{"compound": "GeSiCSn", "space_group": "P3m1", "system": "(11-20) surface, 7.5 Å film", "method": "PBEsol", "remark": "doubtful: it includes the strain energy of another functional's geometry", "surface formation energy [J/m2]": 0.90}
{"compound": "Al2TeSe", "system": "sheet", "method": "revPBE+D3", "remark": "doubtful", "CBM depth below vacuum [eV]": 3.44}
{"compound": "trigonal Ta3NbV2N6", "space_group": "P321", "method": "PBEsol", "formation enthalpy [eV per atom]": -1.28}
{"compound": "orthorhombic LiAgPdH2", "space_group": "Cmcm", "method": "PBE", "remark": "doubtful: it relaxed to a cell whose proportions differ from the given one's by over 8%", "atomic volume [Å³/atom]": 11.0}
{"compound": "In3NPAs", "space_group": "P3m1", "system": "(11-20) surface, 4.0 Å film", "method": "PBE", "computed min. direct gap [eV]": 1.454}
{"compound": "zinc-blende CdTe", "space_group": "F-43m", "system": "(110) surface, 11.7 Å film", "method": "LDA", "CBM depth below vacuum [eV]": 4.43, "experimental value": "CdTe (F-43m): electron affinity = 4.5 eV (300 K)"}
{"compound": "sinoite (disilicon dinitride oxide)", "system": "(1 1 0) slab, 18.8 Å film", "method": "LDA", "ionisation energy [eV]": 6.99}
{"compound": "trigonal Ta4CN", "space_group": "P-3m1", "method": "PBEsol", "electronic DOS in a window of about ±0.4 eV centered on the Fermi energy [states/eV per atom]": 0.353}